Simulation summary

(110) tetragonal CuBO₂ surface (I4̄2d), 6.1-Å-thick slab
functional: HSE
surface energy σ: 0.37 J m-2

(110) tetragonal TaWGe₂Si₂ surface (P4/mmm), 11.6-Å-thick slab
functional: r²SCAN
surface energy σ: 2.06 J m-2

(101̄0) hexagonal Mg₃Y₃CuGe₂ surface (P6̄2m), 18.6-Å-thick slab
functional: r²SCAN
surface energy σ: 1.29 J m-2

(010) orthorhombic GdSeO₃Cl surface (Pnma), 3.5-Å-thick slab
functional: HSE
remark: doubtful: it includes the strain energy of another functional's geometry
surface energy σ: 0.42 J m-2